Simulation summary

Q: What does GFN1-xTB (tight binding) give for Pb4SeTe3 [P4/mmm] (+1.5% biaxial strain in the (110) plane)?
A: The energy relative to the unstrained cell is 11.54 meV/atom and the mean in-plane stress, positive in tension is 4.037 GPa.

Q: What does DFT (PBEsol) give for Pb2SnSTe2 [P3m1] (-1.6% biaxial strain in the (0001) plane)?
A: The energy relative to the unstrained cell is 3.424 meV/atom and the mean in-plane stress, positive in tension is -1.164 GPa.